Calculated properties

r2SCAN gives tantalum solute at the Σ3[1-10](111) symmetrical tilt grain boundary in body-centered cubic molybdenum (solute on the roomiest Mo site, 0.69 nm² of boundary per solute atom) (remark: this method missed its lab check) an E_seg relative to a substitutional site in bulk Mo (negative if bound) of 0.03 eV.